With RS-DDH, we obtain for In2TaNbO8 [P2] a calculated band-gap energy of 5.45 eV. With evGW@r2SCAN, we obtain for As1 Ba2 Sb1 Zn1 [P21/m, no. 11] a calculated band-gap energy of 1.02 eV.